Task: estimate the DFT-r2SCAN result for cubic Laves phase CaPd2.
Answer: single-axis rms displacement u_rms (Ca, 0 K) 0.055 angstrom and single-axis rms displacement u_rms (Pd, 0 K) 0.039 angstrom

Task: estimate the DFT-r2SCAN result for ScZn12 (space group I4/mmm).
Answer: single-axis rms displacement u_rms (Sc, 0 K) 0.049 angstrom and single-axis rms displacement u_rms (Zn, 0 K) 0.048 angstrom

Task: estimate the DFT-r2SCAN result for GaAl(PO4)2 (space group C2).
Answer: single-axis rms displacement u_rms (Ga, 0 K) 0.042 angstrom, single-axis rms displacement u_rms (Al, 0 K) 0.048 angstrom, single-axis rms displacement u_rms (P, 0 K) 0.043 angstrom and single-axis rms displacement u_rms (O, 0 K) 0.065 angstrom

Q: What does DFT-r2SCAN give for YAg2ScO4 (space group P-3m1)?
A: The single-axis rms displacement u_rms (Ag, 0 K) is 0.047 angstrom, the single-axis rms displacement u_rms (Y, 0 K) is 0.039 angstrom, the single-axis rms displacement u_rms (Sc, 0 K) is 0.044 angstrom and the single-axis rms displacement u_rms (O, 0 K) is 0.055 angstrom.

Q: What does r2SCAN+U give for ZrTiMoO6 (space group Pc)?
A: The single-axis rms displacement u_rms (Zr, 0 K) is 0.035 angstrom, the single-axis rms displacement u_rms (Ti, 0 K) is 0.040 angstrom, the single-axis rms displacement u_rms (Mo, 0 K) is 0.031 angstrom and the single-axis rms displacement u_rms (O, 0 K) is 0.055 angstrom.

Q: What does DFT-r2SCAN give for CaIn2O4 (space group Fd-3m)?
A: The single-axis rms displacement u_rms (Ca, 0 K) is 0.046 angstrom, the single-axis rms displacement u_rms (In, 0 K) is 0.034 angstrom and the single-axis rms displacement u_rms (O, 0 K) is 0.055 angstrom.

Q: What does DFT-r2SCAN give for Mg(HSO4)2 (space group P21/c)?
A: The single-axis rms displacement u_rms (Mg, 0 K) is 0.054 angstrom, the single-axis rms displacement u_rms (H, 0 K) is 0.141 angstrom, the single-axis rms displacement u_rms (S, 0 K) is 0.045 angstrom and the single-axis rms displacement u_rms (O, 0 K) is 0.066 angstrom.

Q: What does r2SCAN+rVV10 give for Sr2MgSbAs (space group Cmc21)?
A: The single-axis rms displacement u_rms (Sr, 0 K) is 0.045 angstrom, the single-axis rms displacement u_rms (Mg, 0 K) is 0.060 angstrom, the single-axis rms displacement u_rms (Sb, 0 K) is 0.039 angstrom and the single-axis rms displacement u_rms (As, 0 K) is 0.045 angstrom.